Within r2SCAN, Ca2Pd5Bi (space group I4mm) is found to have a mean atoms-in-molecules (AIM) charge on Ca of 1.35 e, a mean atoms-in-molecules (AIM) charge on Pd of -0.56 e and a mean atoms-in-molecules (AIM) charge on Bi of 0.09 e.

CuGeTeO6 (space group C2/c) was studied in r²SCAN+U, where its mean atoms-in-molecules (AIM) charge on Cu equals 1.37 e, its mean atoms-in-molecules (AIM) charge on Ge equals 2.54 e, its mean atoms-in-molecules (AIM) charge on Te equals 3.43 e and its mean atoms-in-molecules (AIM) charge on O equals -1.22 e.

LiTaO2F2 (space group P2_1/c) was studied in r2SCAN, where its mean atoms-in-molecules (AIM) charge on Li equals 0.92 e, its mean atoms-in-molecules (AIM) charge on Ta equals 3.12 e, its mean atoms-in-molecules (AIM) charge on O equals -1.23 e and its mean atoms-in-molecules (AIM) charge on F equals -0.79 e.

EuCoGe3 (space group I4mm) was studied in r2SCAN, where its mean atoms-in-molecules (AIM) charge on Eu equals 1.35 e, its mean atoms-in-molecules (AIM) charge on Co equals -0.44 e and its mean atoms-in-molecules (AIM) charge on Ge equals -0.30 e.

Within r2SCAN, Ca4Ni3Cu (space group Pmm2) is found to have a mean atoms-in-molecules (AIM) charge on Ca of 1.28 e, a mean atoms-in-molecules (AIM) charge on Ni of -1.31 e and a mean atoms-in-molecules (AIM) charge on Cu of -1.21 e.

Ca2MgIn5 (space group I4/mmm) was studied in r2SCAN, where its mean atoms-in-molecules (AIM) charge on Ca equals 1.28 e, its mean atoms-in-molecules (AIM) charge on Mg equals 1.18 e and its mean atoms-in-molecules (AIM) charge on In equals -0.75 e.

Within r2SCAN, thiospinel Lu2FeS4 is found to have a mean atoms-in-molecules (AIM) charge on Lu of 1.98 e, a mean atoms-in-molecules (AIM) charge on Fe of 1.17 e and a mean atoms-in-molecules (AIM) charge on S of -1.28 e.

Within r2SCAN, Li2DyErS4 (space group P2/m) is found to have a mean atoms-in-molecules (AIM) charge on Li of 0.91 e, a mean atoms-in-molecules (AIM) charge on Dy of 1.95 e, a mean atoms-in-molecules (AIM) charge on Er of 1.96 e and a mean atoms-in-molecules (AIM) charge on S of -1.43 e.

Sc3Bi2Se (space group C2/m) was studied in r²SCAN+rVV10, where its mean atoms-in-molecules (AIM) charge on Sc equals 1.56 e, its mean atoms-in-molecules (AIM) charge on Bi equals -1.57 e and its mean atoms-in-molecules (AIM) charge on Se equals -1.54 e.

Zr2Ti4N3S3 (space group C2/c) was studied in r2SCAN, where its mean atoms-in-molecules (AIM) charge on Zr equals 1.80 e, its mean atoms-in-molecules (AIM) charge on Ti equals 1.57 e, its mean atoms-in-molecules (AIM) charge on N equals -1.94 e and its mean atoms-in-molecules (AIM) charge on S equals -1.36 e.

C11H9Cl2NO6 (space group P-1) was studied in r²SCAN+rVV10, where its mean atoms-in-molecules (AIM) charge on C equals 0.49 e, its mean atoms-in-molecules (AIM) charge on H equals 0.41 e, its mean atoms-in-molecules (AIM) charge on O equals -1.21 e, its mean atoms-in-molecules (AIM) charge on N equals -1.36 e and its mean atoms-in-molecules (AIM) charge on Cl equals -0.22 e.

Within r²SCAN+rVV10, Ag3Sb4Te8 (space group C2/m) is found to have a mean atoms-in-molecules (AIM) charge on Ag of 0.21 e, a mean atoms-in-molecules (AIM) charge on Sb of 0.55 e and a mean atoms-in-molecules (AIM) charge on Te of -0.35 e.

Within r2SCAN, V5Cr5Ge6 (space group Cm) is found to have a mean atoms-in-molecules (AIM) charge on V of 0.76 e, a mean atoms-in-molecules (AIM) charge on Cr of 0.57 e and a mean atoms-in-molecules (AIM) charge on Ge of -1.11 e.

Within r2SCAN, CsUO3F (space group P2_1/m) is found to have a mean atoms-in-molecules (AIM) charge on Cs of 0.91 e, a mean atoms-in-molecules (AIM) charge on U of 3.04 e, a mean atoms-in-molecules (AIM) charge on O of -1.05 e and a mean atoms-in-molecules (AIM) charge on F of -0.79 e.

Within r2SCAN, LaAu3Sn2 (space group Immm) is found to have a mean atoms-in-molecules (AIM) charge on La of 1.63 e, a mean atoms-in-molecules (AIM) charge on Au of -0.79 e and a mean atoms-in-molecules (AIM) charge on Sn of 0.37 e.

Within r2SCAN, Ca4ZnIn3 (space group P4/mmm) is found to have a mean atoms-in-molecules (AIM) charge on Ca of 1.30 e, a mean atoms-in-molecules (AIM) charge on Zn of -1.28 e and a mean atoms-in-molecules (AIM) charge on In of -1.31 e.